Compound & System & Theory & Remark & Result & lab value \\
\hline
Ni3Ti-type ZrPt3 & Ta incorporated on the Zr sublattice (site 2 of 2), 1 out of 8 & TM & doubtful: it includes the strain energy of another functional's geometry & substitution energy 1.72 eV & - \\
wurtzite GaN & Ni incorporated on the Ga sublattice, 1 out of 18 & DFT-HSE06 & - & theoretical widest gap near the Fermi level 2.222 eV; theoretical gap between filled and empty levels 2.222 eV; net spin moment of the cell 3 μB; largest spin moment on one atom 1.887 μB & undoped GaN (2H, P63mc): band gap = 3.39 eV (300 K) \\